DFT results

| crystal | space group | system | functional | remark | result |
|---|---|---|---|---|---|
| Sn5STe4 | R-3m | +2% biaxial strain in the (10-10) plane, other dimensions held | GAM | - | strain energy -1.821 meV per atom; mean in-plane stress (negative in compression) 0.686 GPa |
| scandium monophosphide | P6₃/mmc | started as wurtzite | PBEsol | - | D(E) averaged from about 0.2 eV below to about 0.2 eV above EF 0.073 states/eV per atom; ΔE relative to the NiAs-type structure 154.2 meV per atom |
| BaIn₈Ni₂Rh₄Sr | P2/m | - | r²SCAN | - | D(E) averaged from about 0.4 eV below to about 0.4 eV above EF 0.524 states/eV per atom |
| Co₂Ge₃Nb₃W | Amm2 | - | HISS | doubtful | mean atomic volume 15.1 Å^3/atom |
| Bi2WO6 | Aea2 | -1% biaxial strain in the (100) plane | HSE06 | - | maximum distance from O to its first-shell neighbors 2.757 Å; strain perpendicular to the (100) plane 0.420 % |
| MgFeCl6 | R-3 | - | r²SCAN | - | magnetic moment per atom 0.50 μ_B/atom |
| BCu₂InS₄ | I4̄ | - | PBEsol | - | CBM effective mass 0.19 m0 |
| PdSi₂Ta₂ | P4/mbm | - | SevenNet-l3i5 (machine-learned potential) | - | bulk modulus B 187 GPa |